Computed values

Task: estimate the DFT-r2SCAN result for Sr<sub>3</sub>In<sub>3</sub>Sn<sub>2</sub> (space group Cmcm).
Answer: unscreened free-electron (Drude) plasma energy 2.37 eV, minimum principal-axis bare plasma energy ħω_p,min 1.26 eV, first (lowest) plasmon energy 11.06 eV, absorptance averaged over the solar spectrum in the opaque limit 45 %, visible light transmittance of a 10 nm film 18 % and hyperbolic bandwidth 0.00 eV

Q: What does DFT-r2SCAN give for Cu4PdS4 (space group I-42m)?
A: The unscreened free-electron (Drude) plasma energy is 2.86 eV, the minimum principal-axis bare plasma energy ħω_p,min is 2.22 eV, the first (lowest) plasmon energy is 19.19 eV, the plasmonic quality factor −ε<sub>1</sub>/ε<sub>2</sub> at 633 nm is 1.1, the absorptance averaged over the solar spectrum in the opaque limit is 41 % and the visible light transmittance of a 10 nm film is 71 %.

Task: estimate the DFT-r2SCAN result for Pd<sub>6</sub>CuAl<sub>5</sub> (space group Immm).
Answer: unscreened free-electron (Drude) plasma energy 7.27 eV, minimum principal-axis bare plasma energy ħω_p,min 6.90 eV, first (lowest) plasmon energy 17.38 eV, plasmonic quality factor −ε<sub>1</sub>/ε<sub>2</sub> at 633 nm 2.0, absorptance averaged over the solar spectrum in the opaque limit 25 % and visible light transmittance of a 10 nm film 59 %

Task: estimate the DFT-r2SCAN result for ZrPdP (space group Pnma).
Answer: unscreened free-electron (Drude) plasma energy 2.62 eV, minimum principal-axis bare plasma energy ħω_p,min 2.29 eV, first (lowest) plasmon energy 18.71 eV, absorptance averaged over the solar spectrum in the opaque limit 50 %, visible light transmittance of a 10 nm film 23 % and hyperbolic bandwidth 0.00 eV

Task: estimate the DFT-r2SCAN result for Y3Mg9Pd2 (space group Immm).
Answer: unscreened free-electron (Drude) plasma energy 3.49 eV, minimum principal-axis bare plasma energy ħω_p,min 3.35 eV, first (lowest) plasmon energy 11.46 eV, plasmonic quality factor −ε<sub>1</sub>/ε<sub>2</sub> at 633 nm 0.88, absorptance averaged over the solar spectrum in the opaque limit 32 % and visible light transmittance of a 10 nm film 39 %

Q: What does DFT-r2SCAN give for Sr<sub>2</sub>Sn<sub>3</sub>Ge (space group Imm2)?
A: The unscreened free-electron (Drude) plasma energy is 4.71 eV, the minimum principal-axis bare plasma energy ħω_p,min is 3.66 eV, the first (lowest) plasmon energy is 11.49 eV, the absorptance averaged over the solar spectrum in the opaque limit is 47 %, the visible light transmittance of a 10 nm film is 29 % and the hyperbolic bandwidth is 0.61 eV.

Task: estimate the DFT-r2SCAN result for CaRh<sub>4</sub>Zn<sub>8</sub> (space group I4/mmm).
Answer: unscreened free-electron (Drude) plasma energy 5.48 eV, minimum principal-axis bare plasma energy ħω_p,min 3.94 eV, first (lowest) plasmon energy 13.22 eV, plasmonic quality factor −ε<sub>1</sub>/ε<sub>2</sub> at 633 nm 0.32, absorptance averaged over the solar spectrum in the opaque limit 37 % and visible light transmittance of a 10 nm film 39 %

Q: What does DFT-r2SCAN give for Ti<sub>2</sub>VAuN (space group P4/mmm)?
A: The unscreened free-electron (Drude) plasma energy is 2.72 eV, the minimum principal-axis bare plasma energy ħω_p,min is 2.61 eV, the first (lowest) plasmon energy is 11.71 eV, the absorptance averaged over the solar spectrum in the opaque limit is 46 %, the visible light transmittance of a 10 nm film is 17 % and the hyperbolic bandwidth is 0.00 eV.

Q: What does DFT-r2SCAN give for CaCu<sub>3</sub>Ga<sub>2</sub> (space group Cmcm)?
A: The unscreened free-electron (Drude) plasma energy is 4.28 eV, the minimum principal-axis bare plasma energy ħω_p,min is 4.08 eV, the first (lowest) plasmon energy is 12.65 eV, the plasmonic quality factor −ε<sub>1</sub>/ε<sub>2</sub> at 633 nm is 0.57, the absorptance averaged over the solar spectrum in the opaque limit is 36 % and the visible light transmittance of a 10 nm film is 29 %.

Q: What does DFT-r2SCAN give for Au<sub>3</sub>In<sub>2</sub>Sn<sub>2</sub> (space group C2/m)?
A: The unscreened free-electron (Drude) plasma energy is 6.22 eV, the minimum principal-axis bare plasma energy ħω_p,min is 5.99 eV, the first (lowest) plasmon energy is 10.93 eV, the plasmonic quality factor −ε<sub>1</sub>/ε<sub>2</sub> at 633 nm is 1.1, the absorptance averaged over the solar spectrum in the opaque limit is 22 % and the visible light transmittance of a 10 nm film is 19 %.

Task: estimate the DFT-r2SCAN result for Sc<sub>3</sub>PtSn<sub>3</sub> (space group C2/m).
Answer: unscreened free-electron (Drude) plasma energy 2.33 eV, minimum principal-axis bare plasma energy ħω_p,min 1.82 eV, first (lowest) plasmon energy 14.32 eV, absorptance averaged over the solar spectrum in the opaque limit 48 %, visible light transmittance of a 10 nm film 26 % and hyperbolic bandwidth 0.00 eV

Q: What does DFT-r2SCAN give for A-site-ordered perovskite AgCu<sub>3</sub>V<sub>4</sub>O<sub>12</sub>?
A: The unscreened free-electron (Drude) plasma energy is 2.16 eV, the absorptance averaged over the solar spectrum in the opaque limit is 66 %, the visible light transmittance of a 10 nm film is 50 % and the mean ε2 over 800–2500 nm (interband only, no Drude term) is 11.

Task: estimate the DFT-r2SCAN result for La<sub>2</sub>Rh<sub>3</sub>AuSb<sub>4</sub> (space group P-4m2).
Answer: unscreened free-electron (Drude) plasma energy 3.84 eV, minimum principal-axis bare plasma energy ħω_p,min 2.54 eV, first (lowest) plasmon energy 14.82 eV, absorptance averaged over the solar spectrum in the opaque limit 48 %, visible light transmittance of a 10 nm film 32 % and hyperbolic bandwidth 0.00 eV

Q: What does DFT-r2SCAN give for La<sub>2</sub>Zn<sub>15</sub>In<sub>2</sub> (space group R-3m)?
A: The unscreened free-electron (Drude) plasma energy is 4.12 eV, the minimum principal-axis bare plasma energy ħω_p,min is 3.86 eV, the first (lowest) plasmon energy is 12.34 eV, the plasmonic quality factor −ε<sub>1</sub>/ε<sub>2</sub> at 633 nm is 0.15, the absorptance averaged over the solar spectrum in the opaque limit is 32 % and the visible light transmittance of a 10 nm film is 10 %.

Q: What does r2SCAN+rVV10 give for Ba<sub>4</sub>SbOTe (space group Cmcm)?
A: The unscreened free-electron (Drude) plasma energy is 2.05 eV, the minimum principal-axis bare plasma energy ħω_p,min is 1.49 eV, the first (lowest) plasmon energy is 1.24 eV, the energy width of the transparent range above the plasmon is 0.00 eV, the absorptance averaged over the solar spectrum in the opaque limit is 74 % and the visible light transmittance of a 10 nm film is 63 %.

Task: estimate the DFT-r2SCAN result for La<sub>2</sub>Rh<sub>4</sub>PdAs<sub>3</sub> (space group P-4m2).
Answer: unscreened free-electron (Drude) plasma energy 2.85 eV, minimum principal-axis bare plasma energy ħω_p,min 2.19 eV, first (lowest) plasmon energy 14.00 eV, absorptance averaged over the solar spectrum in the opaque limit 47 %, visible light transmittance of a 10 nm film 28 % and hyperbolic bandwidth 0.00 eV

Task: estimate the DFT-r2SCAN result for Sc<sub>2</sub>NiZn (space group P4/mmm).
Answer: unscreened free-electron (Drude) plasma energy 4.94 eV, minimum principal-axis bare plasma energy ħω_p,min 4.77 eV, first (lowest) plasmon energy 13.61 eV, absorptance averaged over the solar spectrum in the opaque limit 44 %, visible light transmittance of a 10 nm film 37 % and hyperbolic bandwidth 0.00 eV

Q: What does DFT-r2SCAN give for Y2Rh5GeB2 (space group P4/mbm)?
A: The unscreened free-electron (Drude) plasma energy is 3.00 eV, the minimum principal-axis bare plasma energy ħω_p,min is 1.57 eV, the first (lowest) plasmon energy is 13.00 eV, the absorptance averaged over the solar spectrum in the opaque limit is 47 %, the visible light transmittance of a 10 nm film is 25 % and the hyperbolic bandwidth is 0.00 eV.

Q: What does DFT-r2SCAN give for La<sub>2</sub>Zn<sub>2</sub>N<sub>3</sub> (space group C2/m)?
A: The unscreened free-electron (Drude) plasma energy is 2.85 eV, the minimum principal-axis bare plasma energy ħω_p,min is 1.43 eV, the first (lowest) plasmon energy is 12.47 eV, the threshold photon energy ħω_ib for interband absorption is 1.11 eV, the absorptance averaged over the solar spectrum in the opaque limit is 68 % and the visible light transmittance of a 10 nm film is 60 %.

Task: estimate the DFT-r2SCAN result for LaNbB4 (space group P6/mmm).
Answer: unscreened free-electron (Drude) plasma energy 4.32 eV, minimum principal-axis bare plasma energy ħω_p,min 3.24 eV, first (lowest) plasmon energy 17.80 eV, absorptance averaged over the solar spectrum in the opaque limit 43 %, visible light transmittance of a 10 nm film 20 % and hyperbolic bandwidth 0.00 eV

Q: What does DFT-r2SCAN give for V<sub>6</sub>MoAl (space group Pm-3)?
A: The unscreened free-electron (Drude) plasma energy is 2.76 eV, the first (lowest) plasmon energy is 17.42 eV, the plasmonic quality factor −ε<sub>1</sub>/ε<sub>2</sub> at 633 nm is 0.36, the absorptance averaged over the solar spectrum in the opaque limit is 33 %, the visible light transmittance of a 10 nm film is 17 % and the mean ε2 over 800–2500 nm (interband only, no Drude term) is 80.

Q: What does DFT-r2SCAN give for ScCuAu<sub>4</sub> (space group P4/mmm)?
A: The unscreened free-electron (Drude) plasma energy is 5.80 eV, the minimum principal-axis bare plasma energy ħω_p,min is 5.64 eV, the plasmonic quality factor −ε<sub>1</sub>/ε<sub>2</sub> at 633 nm is 0.23, the absorptance averaged over the solar spectrum in the opaque limit is 39 %, the visible light transmittance of a 10 nm film is 32 % and the hyperbolic bandwidth is 0.00 eV.

Task: estimate the DFT-r2SCAN result for PdCuSn (space group I4mm).
Answer: unscreened free-electron (Drude) plasma energy 7.12 eV, minimum principal-axis bare plasma energy ħω_p,min 7.02 eV, first (lowest) plasmon energy 15.72 eV, plasmonic quality factor −ε<sub>1</sub>/ε<sub>2</sub> at 633 nm 1.1, absorptance averaged over the solar spectrum in the opaque limit 31 % and visible light transmittance of a 10 nm film 39 %

Task: estimate the DFT-r2SCAN result for AgIn3 (space group R-3m).
Answer: unscreened free-electron (Drude) plasma energy 8.08 eV, minimum principal-axis bare plasma energy ħω_p,min 6.28 eV, first (lowest) plasmon energy 10.44 eV, plasmonic quality factor −ε<sub>1</sub>/ε<sub>2</sub> at 633 nm 1.1, absorptance averaged over the solar spectrum in the opaque limit 15 % and visible light transmittance of a 10 nm film 13 %